| formula | space group | system | method | result |
|---|---|---|---|---|
| zinc-blende BN | - | Si_B-Vac_N, charge 0, spin 1, about C3v symmetry | PBEsol on HSE06 geometries | total spin-up minus spin-down population of the B atoms 1.19 electrons; total spin-up minus spin-down population of the N atoms 0.45 electrons; total spin-up minus spin-down population of the Si atoms 0.36 electrons |
| 4H-SiC | P63mc | B_Si-Ga_Si, 4H polytype, charge -1, spin 1/2, on the hexagonal site of Si and the hexagonal site of Si, about C1 symmetry | r²SCAN on HSE06 geometries | total spin-up minus spin-down population of the B atoms 0.00 electrons; total spin-up minus spin-down population of the C atoms 0.91 electrons; total spin-up minus spin-down population of the Ga atoms 0.06 electrons; total spin-up minus spin-down population of the Si atoms 0.04 electrons |